{"formula": "LaPdTl", "sg": "P-62m, No. 189", "case": "crystal structure from r2SCAN", "xc": "PBEsol + Boltzmann transport with a constant mean free path", "remark": "not checked against measurements", "transverse Lorentz-force magnetoresistance Δρ/ρ (mean over three axes, B × MFP = 100 T nm) [%]": 2.5, "transverse Lorentz-force magnetoresistance Δρ/ρ (mean over three axes, B × MFP = 1000 T nm) [%]": 59, "orbital LMR at B × MFP = 100 T nm (mean of three axes) [%]": 1.1, "orbital LMR at B × MFP = 1000 T nm (mean of three axes) [%]": 21}